Crystal	Space group	System	Functional	Remark	Result
a-Ga-Zn-O (cation ratio Ga:Zn = 5:1)	-	O atom (bonded to 3 Ga at 1.81 to 2.10 Å), defect-free, quenched sample 3	HSE06 on r2SCAN geometries	such values missed their lab check; a learned potential made the glass	quadrupole coupling C_Q of ¹⁷O 5.28 MHz
the second transition state in the aqueous cleavage of the Si-N bond of Si(NHSiH3)2(NH2)-NHSiH3 (a cluster model of silicon nitride) by two HF	-	3 further explicit waters, etchant at 1 mol/L, its parts already together, associative path; at this point: 2 H transfers	B3LYP-D4/C-PCM	-	Si-N distance (bond to the leaving group) 1.799 Å; magnitude of the imaginary frequency 690 cm-1
bixbyite indium oxide	Ia-3, no. 206	defect pair of a fluorine interstitial defect and zinc on the indium site, charge -1, spin 1/2, on the In site with 6 O at a mean 2.18 Å, about C1 symmetry, nucleus: In with 6 O at 2.13 to 2.27 Å, 2.27 Å from the atom with the most spin	r2SCAN on HSE06 geometries	-	quadrupole coupling eQVzz/h of ¹¹⁵In 89.4 MHz; net spin on the atom (in its Voronoi cell) -0.004 electrons
the first transition state in the aqueous cleavage of the Si-N bond of Si(OH)3-NHSi(OH)3 (a cluster model of silicon nitride) by HF with H3PO4	-	3 further explicit waters, etchant at 1 mol/L, its parts already together, associative path; at this point: Si-F forms and 2 H transfers	ωB97M-V/SMD//B3LYP-D4	-	Si-N Wiberg bond order (bond to the leaving group) 0.49; intrinsic atomic orbital charge on the central Si 1.89 e; intrinsic atomic orbital charge on the leaving N -0.97 e; Si-F Wiberg bond order (forming bond) 0.19
cubic silicon	Fd-3m, no. 227	substitutional Mn on the Si site at the interstitial-type Frank partial dislocation, Burgers vector 1/3⟨111⟩, line along ⟨110⟩, fault plane (111), core structure: 5/7 ring, with every atom fourfold, one defect per 15.4 Å of line	HSE06 on r2SCAN geometries	not checked against measurements	most stable charge state (at the core, Fermi level at mid-gap) 0.00 e; most stable charge state (in the bulk, Fermi level at mid-gap) 0.00 e; transition level above the bulk valence band (0/-1, at the core) 0.67 eV; transition level above the bulk valence band (+1/0, in the bulk) 0.26 eV; transition level above the bulk valence band (0/-1, in the bulk) 0.61 eV; transition level above the bulk valence band (-1/-2, in the bulk) 1.00 eV
α-quartz SiO2(10-10) with 7.6 vicinal silanols per nm²	-	band of the rock of CH3 bonded to Si (mixed with the antisymmetric Si-C stretch of CH3 bonded to Si; motion of the slab's own bonds; the 3rd highest in wavenumber of 3 such; 2 modes per cell) at the reacting site after the step O-H* + SiMe3(NMe2) → O-SiMe3* + HNMe2, 1.3 nm² cell	rev-vdW-DF2	such values missed their lab check in r2SCAN+rVV10; the product may have lower forms; less sure, as it couples to atoms that were held	harmonic wavenumber (intensity-weighted mean) 673 cm-1
bare Ta(110)	-	band of the bend of CH bonded to two C and two Ta (mixed with the bend of CH bonded to two C and Ta; C-C stretch of CH bonded to two C and Ta; the 4th highest in wavenumber of 9 such; 2 modes per cell) at the reacting site after the step RuCp2 → Ru(C5H5)* + C5H5*, 1.2 nm² cell	r2SCAN+rVV10	such values missed their lab check in r2SCAN+rVV10; the product may have lower forms	harmonic wavenumber of the band's lowest mode 1011 cm-1; harmonic wavenumber of the band's highest mode 1045 cm-1
Ba/Ta co-doped orthorhombic Pbcn HfO2 with 6.25% Ba and 12.5% Ta on the cation sites	-	stress-free, one quasi-random Hf26Ta4Ba2O64 cell	LDA	not checked against measurements	energy relative to the polar Pca21 phase 36.3 meV per formula unit
bare (111)-oriented Ir	-	band of the antisymmetric deformation of CH3 bonded to Si (6 modes per cell) at the reacting site after the step SiHMe3 → SiMe3* + H*, 1.0 nm² cell	PBEsol	not checked against measurements; the product may have lower forms	infrared intensity (per cell, field normal to the surface) 3.9 km/mol
amorphous In-Ga-Zn-O (In:Ga:Zn = 3:2:1)	-	Ga atom (bonded to 5 O; 3.53 Å from the defect) at an O vacancy holding two H (charge 0; as two H on metals; the missing O was bonded to 2 In and 2 Ga; nearest metals Ga at 1.6 Å, Ga at 1.9 Å, In at 2.9 Å, In at 3.4 Å and In at 3.5 Å)	LAK on r2SCAN geometries	such values missed their lab check; a learned potential made the glass; includes a lasting rearrangement of the glass	quadrupole coupling C_Q of ⁷¹Ga 9.0 MHz
free-standing (111) slab of nonpolar orthorhombic (Pbcn) HfO2 with 5 cation layers	-	indexed on a 4.9 × 5.7 × 5.2 Å cell, at -1.5% biaxial strain, bare	one-shot HSE06 on r2SCAN+rVV10 orbitals and geometries	not checked against measurements; it may have no barrier to the lower form; only metastable; the k-mesh can miss a band edge	ionisation energy (face with the higher vacuum level) 8.01 eV; ionisation energy (face with the lower vacuum level) 7.87 eV; electron affinity (face with the higher vacuum level) 2.24 eV; electron affinity (face with the lower vacuum level) 2.10 eV
hydroxylated α-Al2O3(0001) slab carrying 15.3 bridging OH groups per square nanometer of surface	-	surface O atom (bonded to 2 Al, and to Zr of the adsorbate; accepting an H bond from O; level with the adsorbate-free surface's top heavy atom) beside the adsorbed product of the step O-H* + Zr(NEtMe)4 → O-Zr(NEtMe)3* + HNEtMe, coverage 0.73 per nm²	r2SCAN+rVV10	the product may have lower forms	shortest bond length O-Al 1.79 Å; longest bond length O-Al 1.88 Å; bond length O-Zr (to the adsorbate) 2.07 Å; hydrogen-bond length from H to its acceptor (accepted from O) 2.13 Å
a-In-Zn-O (cation ratio In:Zn = 5:1)	-	In atom (with a share of the trapped electrons; neighbours O at 2.07, 2.15, 2.23 and 2.28 Å; nearest metal In at 2.83 Å; 3.31 Å from the defect) at interstitial H (charge -1; as a hydroxyl; nearest metals In at 2.6 Å, In at 3.0 Å, In at 3.0 Å, In at 3.3 Å and In at 3.3 Å)	r2SCAN	not checked against measurements; a learned potential made the glass; the structure isn't a minimum in HSE06; it may ionize in a larger cell; metals trap two of the electrons, and in HSE06 such forms are almost never as stable as charge +1; includes a lasting rearrangement of the glass; without the cell's charged background, about 0.2 eV higher per unit of positive charge; with the core hole its sign may differ	initial-state In 1s binding-energy shift (relative to its element's mean in the defect-free film) 0.54 eV; initial-state In 1s binding-energy shift (relative to the same atom without the defect) 0.65 eV
WSi2(112) surface reaction SiH4* → SiH3* + H* (tetragonal structure, Si-terminated slab, 7.2 at./nm² of preadsorbed Si)	-	1.24 nm² cell	r2SCAN+rVV10//rev-vdW-DF2	the same calculation in rev-vdW-DF2 missed its lab check on clean surfaces' barriers; the surface itself rearranges; an adsorbed state may be short-lived	reverse activation barrier from the separately adsorbed products 1.80 eV
H-saturated Si0.5Ge0.5(100)-(2×1) with one H per dimerized surface atom	-	gain peak (mostly the Ge-H stretch of GeH bonded to three Si) in the infrared difference spectrum (after less before, reacting groups only, field normal to the surface, 20 cm-1 line width) of the step Si-H* + Hf(NEtMe)4 → Si-Hf(NEtMe)3* + HNEtMe, 1.2 nm² cell	r2SCAN+rVV10	one random arrangement of the alloy; the product may have lower forms	harmonic wavenumber 2045 cm-1
amorphous In-Ga-Zn-O (In:Ga:Zn = 2:3:1)	-	Ga atom (bonded to 4 O; 3.08 Å from the defect) at an O vacancy holding one H (charge -1; as H on metal; the missing O was bonded to 1 In, 2 Ga and 1 Zn; nearest metals In at 1.6 Å, Ga at 2.0 Å, Ga at 2.1 Å, Zn at 2.7 Å and Ga at 3.5 Å)	r2SCAN	not checked against measurements; a learned potential made the glass; it may ionize in a larger cell; metals trap two of the electrons, and in HSE06 such forms are almost never as stable as charge +1; without the cell's charged background, about 0.2 eV higher per unit of positive charge; with the core hole its sign may differ	initial-state Ga 1s binding-energy shift (relative to its element's mean in the defect-free film) -0.11 eV; initial-state Ga 1s binding-energy shift (relative to the same atom without the defect) -0.25 eV
a-In-Ga-O (cation ratio In:Ga = 2:1)	-	Ga atom (with a share of the trapped electrons; neighbours O at 1.87, 1.92 and 1.92 Å; nearest metal In at 2.72 Å; 1.68 Å from the defect) at an O vacancy (charge 0; the missing O was bonded to 2 In and 1 Ga; nearest metals Ga at 1.7 Å, In at 1.9 Å, In at 2.4 Å, In at 3.0 Å and Ga at 3.1 Å)	LAK on r2SCAN geometries	such values missed their lab check; a learned potential made the glass; the sign means little, as η is near 1	quadrupole coupling C_Q of ⁷¹Ga -17.7 MHz; field-gradient asymmetry η 0.93
w-aluminum nitride	-	defect pair of titanium on the aluminum site and gallium on the aluminum site, charge 0, spin 1/2, about C1 symmetry, nucleus: Ti with 4 N at 1.96 to 2.05 Å, part of the defect and with the most spin	HSE06	transition-metal guests' couplings missed their lab check; much of the isotropic part may be the PAW potential's error; the orbital term is left out, and may be large	isotropic ⁴⁷Ti hyperfine coupling a 36.7 MHz
NiSi	Pnma	Cr on Ni's site	r2SCAN	not checked against measurements	solution energy (against bulk Cr and bulk Ni) 1.31 eV
W(CO)6(g) + 18 HCHO(g) → W(s) + 6 C2H6(g) + 12 CO2(g)	-	-	CCSD(T) with measured sublimation enthalpies	-	reaction enthalpy at 298 K -23.57 eV
pristine (10-10) face of GaN	-	ordered monolayer of the carboxylic acid C12H24O3 (R-COOH → RCOO* + H*, R = 11-hydroxyundecyl, H* on a surface anion), 3.04 molecules per nm², 1 per cell	optB88-vdW on rev-vdW-DF2 geometries	not checked against measurements	reaction energy per molecule (from the uncoated surface and the gas, negative if favourable) -4.80 eV
I-adsorbed Ge(100) (θ = 4.7 I/nm², clean starting surface: p(2×2), buckled dimers)	-	reaction HI(g) → I(surface) + 1/2 H2(g), 1.28 nm² cell	r2SCAN+rVV10	this method missed its lab check on metals	mean reaction energy (from zero up to this coverage) -1.60 eV
4H-SiC with a nitrided SiO2 dielectric on its polar faces	-	C atom (bonded to 4 Si at 1.88 to 1.91 Å; 2.8 Å from the defect's centre; 1.3 Å into the 4H-SiC from the interface at the Si face (0001) of 4H-SiC) at interstitial H (charge 0; spin moment 1 μB; 1.5 Å into the amorphous SiO2 from the interface at the Si face (0001) of 4H-SiC) in a stack	PBEsol ΔSCF on HSE06 geometries	atoms' shifts narrowly missed their lab check; one small model of the interface; the mean of any spin-split line; includes a wider rearrangement of the stack; atoms move off their sites	core-level C 1s binding-energy shift (relative to the mean line inside the 4H-SiC without the defect) 0.15 eV
aqueous conversion of [Y(C6H6O7)(H2O)5]⁺ (square antiprismatic, singlet, ligand bound by 1 alcohol OH and 2 carboxyl O, protonated at carboxyl O and coordinated alcohol O) to [Y(C6H6O7)(H2O)4]⁺ (capped trigonal prismatic, singlet, ligand bound by 1 alcohol OH and 2 carboxyl O, protonated at carboxyl O and coordinated alcohol O)	-	balanced by liquid water; ligand, in any protonation state: citrate	PBE0-D3(BJ)/SMD//B3LYP-D4 with no outer waters	not checked against measurements	standard Gibbs energy change at 25 °C 6.4 kJ/mol
a shorted capacitor of tetragonal (P4mm) KNbO3 (001) between Ir-ended IrAl(001) electrodes	-	16 cation planes thick, ending in NbO2 below and KO above, CsCl-type IrAl strained to fit the film, abrupt single-domain model, polarized toward the top interface, planes counted from the interface that the polarization points away from	r2SCAN+rVV10	not checked against measurements; the electrode is strained by up to 6.1%	density of states at the Fermi level in cation plane 13 0.065 per eV per cation; density of states at the Fermi level in cation plane 14 0.0031 per eV per cation; density of states at the Fermi level in cation plane 15 0.40 per eV per cation; density of states at the Fermi level in cation plane 16 0.15 per eV per cation
[Sn(C3H4N2)2(H2O)3]²⁺ dissolved in water	-	roughly square pyramidal, singlet, ligand bound by 2 ring N, protonated at ring N ×2; ligand, in any protonation state: pyrazole	ωB97M-V/SMD//B3LYP-D4 with 12 explicit outer waters	a structure keeps a stray imaginary mode	total intrinsic atomic orbital charge on the outer waters 0.43 e
the reaction Al(N(CH3)2)(EtCp)* → Al(N(CH3)2)* + (EtCp)* on Al-terminated NiAl(100)	-	-	RPBE//rev-vdW-DF2	an adsorbate's ring lies on the surface, and has nearly left its metal; the barrier may be far too high, as the top wasn't joined to the reactant; no saddle, as the path falls straight to the products	energy of the proposed path's top above the adsorbed reactant 0.43 eV
hexagonal tantalum nitride	P-62m, no. 189	indium hopping between interstitial positions	PBEsol on r2SCAN geometries	not checked against measurements; may not be converged with the cell's size	solution energy at the highest saddle (against bulk In) 14.29 eV
dangling bond of Si3≡Si• type near the Si(001)/Al2O3 interface	-	0.5 Å into the Si from interface 2, the lower (001) face of Si against Al2O3, total charge 0, reaction: among the atoms of Si-Cl + H2O, a step that breaks Si-Cl, Al-O and O-H and forms Si-O, Al-Cl and O-H	r2SCAN + transition-state theory with a kT/h prefactor	one path at one site in one model; a more direct path may be much lower; the products have a lower arrangement; not checked against measurements	log10 of the zero-point-corrected reverse rate per second (at 125 °C) -0.3; log10 of the zero-point-corrected reverse rate per second (at 400 °C) 5.3
polar orthorhombic (Pca21) ZrO2 with La on 6.25% of the cation sites and Ta on 6.25% of the cation sites	-	(001) film at +2% biaxial strain, one quasi-random Zr28La2Ta2O64 cell, uniform polarization reversal with oxygen crossing the cation planes, through Pbcm	PBEsol	the same calculation in r2SCAN+rVV10 missed its lab check; real films switch at far lower fields	intrinsic coercive field from the path's steepest slope (forward) 14.0 MV/cm; intrinsic coercive field from the path's steepest slope (backward) 14.2 MV/cm
the gas-phase ligand exchange MoO2Br2 + SiCl(CH3)3 → MoO2BrCl + SiBr(CH3)3	-	-	transition-state theory with Eckart tunneling on ωB97M-V//ωB97X-D3(BJ)	not checked against measurements	log10 of the reaction probability per collision (100 °C, high-pressure limit) -20.5; log10 of the reaction probability per collision (200 °C, high-pressure limit) -17.5; log10 of the reaction probability per collision (300 °C, high-pressure limit) -15.5; log10 of the reaction probability per collision (400 °C, high-pressure limit) -14.1
AlH3(N(CH3)3)* → AlH3* + N(CH3)3* on Mo(110) precovered with 8.0 Cl per nm²	-	1.12 nm² cell	RPBE//rev-vdW-DF2	the layer rearranges into a higher form than its reference, and a lower one may exist; it may split as it lands; the barrier may be too high, as the path starts above the reactants' lowest state; only an estimate, as no saddle converged	activation barrier from the adsorbed reactant 1.56 eV